{"compound": "ordered Si0.5Ge0.5", "space_group": "Iba2, No. 45", "method": "SevenNet-l3i5 (machine-learned potential)", "alloy formation energy referenced to the Ia-3 phases of silicon and germanium [meV per atom]": 9.313}